Relaxed structures from a DFT study of a free-standing (100) film of 4 cation layers cut from cubic (Fm-3m) HfO2; bare

They can include metastable forms, forms that only their symmetry keeps from distorting, and reference structures, such as a clean host or a free molecule. Many lattices were held, and may come from another functional. Learned potentials proposed many of the starting structures, and made any amorphous part.

A film (8 Hf and 16 O atoms), relaxed in r2SCAN+rVV10:
24
Lattice="5.0398 0 0 0 5.0398 0 0 0 23.4" pbc="T T F"
O 3.446 0.739 6.989
O 0.93 1.782 6.992
Hf 0.061 0.297 7.972
Hf 2.578 2.213 7.993
O 3.864 3.743 8.842
O 1.331 3.804 8.863
O 3.969 1.224 9.42
O 1.437 1.279 9.437
Hf 0.121 2.723 10.29
Hf 2.66 4.836 10.315
O 3.34 3.143 11.268
O 0.857 4.352 11.348
O 3.239 0.629 12.039
O 0.742 1.875 12.067
Hf 2.5 2.436 12.992
Hf 0.163 0.146 13.065
O 3.864 3.878 13.969
O 3.866 1.427 14.146
O 1.299 3.724 14.267
O 1.388 1.176 14.511
Hf 2.898 4.978 15.389
Hf 4.866 2.493 15.477
O 4.432 0.778 16.411
O 3.274 3.298 16.378
